Simulation summary

Compound & Theory & Mean atomic volume [Å³/atom] \\
\hline
B20 CoGe & r2SCAN & 12 \\